Calculated properties

Formula, Space group, Functional, net magnetization [μB per atom]
rhombohedral Y2PS, No. 166, DFT (r2SCAN), 0.0
monoclinic Sr2GeO4, No. 14, r2SCAN+rVV10, 0.0
cubic Al3Ni4Mn, No. 229, DFT (r2SCAN), 0.0
Zr10In3Bi3, P-62m, DFT (r2SCAN), 0.0
monoclinic MoLaN3, No. 15, hybrid DFT (HSE06), 0.0
cubic Bi3Ba, No. 221, r2SCAN+rVV10, 0.0
orthorhombic C3O6N8, No. 18, r2SCAN+rVV10, 0.0
tsumoite (BiTe), -, r2SCAN+rVV10, 0.0
orthorhombic SnCa2S4, No. 62, hybrid DFT (HSE06), 0.0
Ba3Mo2O7, I4/mmm, DFT-PBEsol, 0.0
Zr8N5, P-4m2, DFT (r2SCAN), 0.0
SrLaGa3, Cmcm, r2SCAN+rVV10, 0.0